| Crystal | Symmetry | System | Functional | Remark | Net magnetic moment [μB/atom] |
|---|---|---|---|---|---|
| Nb3Co3Ge2Si | P-62m | (10-10) biaxial strain, ε∥ = -3%, ε⊥ = 0 | LDA | - | 0.00 |
| Sr2TiMnO6 | P4/mmm | +0.8% biaxial strain in the (001) plane | PBEsol | not the ground state | 0.30 |